DFT results

## C54 TiGe2(131) [Fddd, No. 70]
RPBE results
adsorption energy of N by RPBE: -0.76 eV

## Th2Hg [I4/mcm], (211) surface
RPBE results
adsorption energy of N by RPBE: -2.65 eV

## Zr2Zn3Al(0001) [R-3m, No. 166]
RPBE results
adsorption energy of N by RPBE: -1.78 eV

## Ho2PSe(010) [Pmmn, No. 59]
RPBE results
adsorption energy of N by RPBE: 0.16 eV

## Ti8N5 [P-4m2]
RPBE results
adsorption energy of N by RPBE: -3.60 eV

## Nd5CSe4(001) [I4/m, No. 87]
RPBE results
adsorption energy of N by RPBE: -1.18 eV

## RuB [P-6m2, No. 187]
RPBE results
adsorption energy of N by RPBE: -0.01 eV

## MnCoGe [P63mc], (0001) surface
RPBE results
adsorption energy of N by RPBE: 0.00 eV

## Tb4AgGa12(111) [Im-3m, No. 229]
RPBE results
adsorption energy of N by RPBE: -0.61 eV

## Ru2Ir3(20-1) [C2/c, No. 15]
RPBE results
adsorption energy of N by RPBE: -0.40 eV

## Hf3SnN2(0001) [P63/mmc, No. 194]
RPBE results
adsorption energy of N by RPBE: -2.57 eV

## Y5P4Se [Immm], (010) surface
RPBE results
adsorption energy of N by RPBE: 0.61 eV